{"compound": "amorphous Ga-Zn mixed oxide with a molar Ga-to-Zn ratio of 2:1", "system": "O atom (neighbours Ga at 1.85 Å (which has 4 O), Ga at 1.86 Å (4 O), Ga at 1.93 Å (3 O); 3.13 Å from the defect) at an O vacancy (charge 0; the missing O was bonded to 3 Ga; nearest metals Ga at 1.4 Å, Ga at 1.6 Å, Ga at 2.3 Å, Ga at 3.4 Å and Zn at 3.4 Å)", "method": "r²SCAN with a full core hole", "remark": "such values missed their lab check; a learned potential made the glass", "E_onset(with defect) − E_onset(without defect) for the same atom's O K-edge absorption [eV]": -0.38, "defect-induced shift of the same atom's O K-edge absorption centroid [eV]": -0.07}
{"compound": "amorphous Ga-Zn mixed oxide with a molar Ga-to-Zn ratio of 5:1", "system": "O atom (neighbours Ga at 1.93 Å (which has 4 O), Ga at 1.95 Å (5 O), Ga at 1.95 Å (3 O), Zn at 2.37 Å (6 O); 2.67 Å from the defect) at an O vacancy (charge 0; the missing O was bonded to 3 Ga; nearest metals Ga at 1.5 Å, Ga at 1.6 Å, Ga at 2.8 Å, Ga at 3.1 Å and Ga at 3.7 Å)", "method": "r²SCAN with a full core hole", "remark": "such values missed their lab check; a learned potential made the glass", "E_onset(with defect) − E_onset(without defect) for the same atom's O K-edge absorption [eV]": 0.19, "defect-induced shift of the same atom's O K-edge absorption centroid [eV]": -0.11}
{"compound": "amorphous In-Ga mixed oxide with a molar In-to-Ga ratio of 1:1", "system": "O atom (of a hydroxyl; neighbours Ga at 1.87 Å (which has 4 O), Ga at 1.88 Å (4 O); H at 1.014 Å; 1.01 Å from the defect) at interstitial H (charge +1; as a hydroxyl; nearest metals Ga at 2.3 Å, Ga at 2.4 Å, Ga at 2.7 Å, Ga at 2.8 Å and In at 2.9 Å)", "method": "r²SCAN with half a core hole", "remark": "such values missed their lab check; a learned potential made the glass", "E_onset(with defect) − E_onset(without defect) for the same atom's O K-edge absorption [eV]": 2.71, "defect-induced shift of the same atom's O K-edge absorption centroid [eV]": 1.76}
{"compound": "amorphous Ga-Zn mixed oxide with a molar Ga-to-Zn ratio of 1:1", "system": "O atom (neighbours Ga at 1.89 Å (which has 4 O), Ga at 1.90 Å (4 O), Ga at 1.99 Å (4 O), Zn at 2.48 Å (4 O); 2.62 Å from the defect) at an O vacancy (charge +2; the missing O was bonded to 1 Ga and 3 Zn; nearest metals Ga at 2.2 Å, Zn at 2.7 Å, Zn at 2.8 Å, Zn at 2.8 Å and Zn at 3.1 Å)", "method": "r²SCAN with a full core hole", "remark": "such values missed their lab check; a learned potential made the glass; includes a lasting rearrangement of the glass", "E_onset(with defect) − E_onset(without defect) for the same atom's O K-edge absorption [eV]": 0.37, "defect-induced shift of the same atom's O K-edge absorption centroid [eV]": -0.19}
{"compound": "amorphous InGaZnO4 (cooled at 3 K/ps)", "system": "O atom (neighbours Ga at 1.86 Å (which has 5 O), In at 2.10 Å (5 O), In at 2.10 Å (5 O); 2.57 Å from the defect) at an O vacancy (charge 0; the missing O was bonded to 3 In and 1 Zn; nearest metals In at 1.4 Å, In at 2.0 Å, In at 2.7 Å, Zn at 2.7 Å and Ga at 3.1 Å)", "method": "r²SCAN with a full core hole", "remark": "such values missed their lab check; a learned potential made the glass; it may ionize in a larger cell", "E_onset(with defect) − E_onset(without defect) for the same atom's O K-edge absorption [eV]": -0.32, "defect-induced shift of the same atom's O K-edge absorption centroid [eV]": -0.09}
{"compound": "a-InGaZnO (In:Ga:Zn = 3:2:1)", "system": "O atom (neighbours In at 2.01 Å (which has 5 O), In at 2.11 Å (5 O), In at 2.19 Å (5 O); 2.63 Å from the defect) at an O vacancy (charge +2; the missing O was bonded to 3 In and 1 Ga; nearest metals In at 2.3 Å, In at 2.4 Å, Ga at 2.4 Å, In at 2.5 Å and Ga at 3.7 Å)", "method": "LAK with a full core hole on r²SCAN geometries", "remark": "such values missed their lab check; a learned potential made the glass", "E_onset(with defect) − E_onset(without defect) for the same atom's O K-edge absorption [eV]": -1.49, "defect-induced shift of the same atom's O K-edge absorption centroid [eV]": -0.16}
{"compound": "a-InGaZnO (In:Ga:Zn = 1:2:1)", "system": "O atom (of a hydroxyl; neighbours Ga at 1.87 Å (which has 4 O), Ga at 1.89 Å (5 O); H at 1.016 Å; 1.02 Å from the defect) at interstitial H (charge +1; as a hydroxyl; nearest metals Ga at 2.3 Å, Ga at 2.6 Å, In at 2.7 Å, Ga at 2.8 Å and In at 3.0 Å)", "method": "r²SCAN with a full core hole", "remark": "such values missed their lab check; a learned potential made the glass", "E_onset(with defect) − E_onset(without defect) for the same atom's O K-edge absorption [eV]": 1.72, "defect-induced shift of the same atom's O K-edge absorption centroid [eV]": 1.07}
{"compound": "amorphous In-Ga-Zn oxide (In:Ga:Zn = 2:3:1)", "system": "O atom (neighbours Ga at 1.80 Å (which has 5 O), In at 2.03 Å (6 O), In at 2.11 Å (6 O); 3.92 Å from the defect) at an O vacancy (charge 0; the missing O was bonded to 1 In, 1 Ga and 2 Zn; nearest metals Ga at 1.3 Å, Zn at 1.8 Å, Zn at 1.9 Å, In at 2.4 Å and In at 3.3 Å)", "method": "r²SCAN with a full core hole", "remark": "such values missed their lab check; a learned potential made the glass", "E_onset(with defect) − E_onset(without defect) for the same atom's O K-edge absorption [eV]": -0.26, "defect-induced shift of the same atom's O K-edge absorption centroid [eV]": -0.30}
{"compound": "amorphous Ga2O3", "system": "O atom (neighbours Ga at 1.90 Å (which has 4 O), Ga at 1.94 Å (4 O), Ga at 1.98 Å (5 O); 1.47 Å from the defect) at an O vacancy (charge +2; the missing O was bonded to 4 Ga; nearest metals Ga at 2.1 Å, Ga at 2.1 Å, Ga at 2.3 Å, Ga at 2.4 Å and Ga at 3.1 Å)", "method": "LAK with a full core hole on r²SCAN geometries", "remark": "such values missed their lab check; a learned potential made the glass", "E_onset(with defect) − E_onset(without defect) for the same atom's O K-edge absorption [eV]": 0.04, "defect-induced shift of the same atom's O K-edge absorption centroid [eV]": -0.17}
{"compound": "amorphous In-Ga mixed oxide with a molar In-to-Ga ratio of 2:1", "system": "O atom (neighbours In at 2.09 Å (which has 6 O), In at 2.19 Å (6 O), In at 2.20 Å (6 O), In at 2.30 Å (5 O); 2.88 Å from the defect) at an O vacancy (charge +2; the missing O was bonded to 4 In; nearest metals In at 1.8 Å, In at 2.3 Å, In at 2.5 Å, In at 2.8 Å and Ga at 3.5 Å)", "method": "LAK with a full core hole on r²SCAN geometries", "remark": "such values missed their lab check; a learned potential made the glass; includes a lasting rearrangement of the glass", "E_onset(with defect) − E_onset(without defect) for the same atom's O K-edge absorption [eV]": 0.03, "defect-induced shift of the same atom's O K-edge absorption centroid [eV]": -0.13}
{"compound": "amorphous In-Ga oxide (In:Ga = 1:2)", "system": "O atom (of a hydroxyl; neighbours Ga at 1.87 Å (which has 5 O), In at 2.18 Å (6 O); H at 0.984 Å; 0.98 Å from the defect) at interstitial H (charge +1; as a hydroxyl; nearest metals Ga at 2.5 Å, Ga at 2.6 Å, In at 2.7 Å, Ga at 2.7 Å and In at 2.9 Å)", "method": "r²SCAN with half a core hole", "remark": "such values missed their lab check; a learned potential made the glass; includes a lasting rearrangement of the glass", "E_onset(with defect) − E_onset(without defect) for the same atom's O K-edge absorption [eV]": 1.32, "defect-induced shift of the same atom's O K-edge absorption centroid [eV]": 1.77}
{"compound": "amorphous In-Zn mixed oxide with a molar In-to-Zn ratio of 2:1", "system": "O atom (neighbours In at 2.12 Å (which has 5 O), In at 2.18 Å (6 O), In at 2.22 Å (5 O), In at 2.23 Å (6 O); 2.38 Å from the defect) at an O vacancy (charge +2; the missing O was bonded to 3 In and 1 Zn; nearest metals Zn at 1.9 Å, In at 2.1 Å, In at 2.4 Å, In at 2.9 Å and In at 3.3 Å)", "method": "r²SCAN with a full core hole", "remark": "such values missed their lab check; a learned potential made the glass; includes a lasting rearrangement of the glass", "E_onset(with defect) − E_onset(without defect) for the same atom's O K-edge absorption [eV]": 0.38, "defect-induced shift of the same atom's O K-edge absorption centroid [eV]": -0.19}
{"compound": "amorphous In-Zn mixed oxide with a molar In-to-Zn ratio of 5:1", "system": "O atom (neighbours In at 2.00 Å (which has 4 O), In at 2.03 Å (5 O), In at 2.19 Å (5 O); 3.04 Å from the defect) at an O vacancy (charge +2; the missing O was bonded to 1 In and 2 Zn; nearest metals In at 2.4 Å, Zn at 2.4 Å, Zn at 2.7 Å, In at 3.6 Å and In at 3.7 Å)", "method": "r²SCAN with a full core hole", "remark": "such values missed their lab check; a learned potential made the glass", "E_onset(with defect) − E_onset(without defect) for the same atom's O K-edge absorption [eV]": -0.74, "defect-induced shift of the same atom's O K-edge absorption centroid [eV]": -0.12}
{"compound": "amorphous Ga-Zn mixed oxide with a molar Ga-to-Zn ratio of 1:2", "system": "O atom (neighbours Zn at 1.97 Å (which has 4 O), Zn at 1.99 Å (4 O), Ga at 2.06 Å (5 O), Zn at 2.11 Å (5 O); 2.62 Å from the defect) at an O vacancy (charge +2; the missing O was bonded to 4 Zn; nearest metals Zn at 2.2 Å, Zn at 2.6 Å, Zn at 3.0 Å, Ga at 3.1 Å and Zn at 3.2 Å)", "method": "r²SCAN with a full core hole", "remark": "such values missed their lab check; a learned potential made the glass", "E_onset(with defect) − E_onset(without defect) for the same atom's O K-edge absorption [eV]": -0.34, "defect-induced shift of the same atom's O K-edge absorption centroid [eV]": -0.25}
{"compound": "amorphous In-Ga mixed oxide with a molar In-to-Ga ratio of 1:5", "system": "O atom (neighbours Ga at 1.82 Å (which has 4 O), Ga at 1.97 Å (4 O), In at 2.10 Å (5 O); 2.28 Å from the defect) at an O vacancy (charge +2; the missing O was bonded to 1 In and 2 Ga; nearest metals Ga at 2.2 Å, In at 2.3 Å, Ga at 2.7 Å, Ga at 2.9 Å and Ga at 3.3 Å)", "method": "LAK with a full core hole on r²SCAN geometries", "remark": "such values missed their lab check; a learned potential made the glass", "E_onset(with defect) − E_onset(without defect) for the same atom's O K-edge absorption [eV]": -1.27, "defect-induced shift of the same atom's O K-edge absorption centroid [eV]": -0.22}
{"compound": "amorphous In-Zn oxide (In:Zn = 1:2)", "system": "O atom (of a hydroxyl; neighbours Zn at 2.07 Å (which has 4 O), In at 2.16 Å (5 O), In at 2.20 Å (6 O); H at 0.966 Å; 0.97 Å from the defect) at interstitial H (charge +1; as a hydroxyl; nearest metals Zn at 2.5 Å, Zn at 2.6 Å, In at 2.6 Å, In at 2.6 Å and Zn at 2.8 Å)", "method": "LAK with a full core hole on r²SCAN geometries", "remark": "such values missed their lab check; a learned potential made the glass", "E_onset(with defect) − E_onset(without defect) for the same atom's O K-edge absorption [eV]": 0.97, "defect-induced shift of the same atom's O K-edge absorption centroid [eV]": 0.90}
{"compound": "amorphous In-Zn mixed oxide with a molar In-to-Zn ratio of 1:1", "system": "O atom (neighbours Zn at 1.93 Å (which has 3 O), In at 2.19 Å (6 O), In at 2.20 Å (6 O), In at 2.32 Å (5 O); 2.56 Å from the defect) at an O vacancy (charge +2; the missing O was bonded to 2 In and 2 Zn; nearest metals Zn at 2.4 Å, In at 2.5 Å, Zn at 2.7 Å, In at 2.8 Å and Zn at 2.9 Å)", "method": "r²SCAN with half a core hole", "remark": "such values missed their lab check; a learned potential made the glass", "E_onset(with defect) − E_onset(without defect) for the same atom's O K-edge absorption [eV]": -0.08, "defect-induced shift of the same atom's O K-edge absorption centroid [eV]": -0.02}
{"compound": "amorphous In-Zn mixed oxide with a molar In-to-Zn ratio of 1:3", "system": "O atom (of a hydroxyl; neighbours Zn at 2.04 Å (which has 4 O), Zn at 2.07 Å (4 O), In at 2.31 Å (6 O); H at 1.005 Å; 1.01 Å from the defect) at interstitial H (charge +1; as a hydroxyl; nearest metals Zn at 2.2 Å, Zn at 2.5 Å, In at 2.7 Å, In at 2.8 Å and Zn at 2.8 Å)", "method": "r²SCAN with a full core hole", "remark": "such values missed their lab check; a learned potential made the glass", "E_onset(with defect) − E_onset(without defect) for the same atom's O K-edge absorption [eV]": 1.59, "defect-induced shift of the same atom's O K-edge absorption centroid [eV]": 0.83}
{"compound": "a-InGaZnO (In:Ga:Zn = 1:3:6)", "system": "O atom (neighbours Zn at 1.87 Å (which has 4 O), Zn at 1.97 Å (4 O), Zn at 2.03 Å (4 O), In at 2.23 Å (5 O); 3.72 Å from the defect) at an O vacancy (charge +2; the missing O was bonded to 1 In and 3 Zn; nearest metals Zn at 2.0 Å, Zn at 2.0 Å, In at 2.4 Å, Zn at 2.5 Å and Zn at 2.9 Å)", "method": "LAK with a full core hole on r²SCAN geometries", "remark": "such values missed their lab check; a learned potential made the glass", "E_onset(with defect) − E_onset(without defect) for the same atom's O K-edge absorption [eV]": 0.21, "defect-induced shift of the same atom's O K-edge absorption centroid [eV]": 0.03}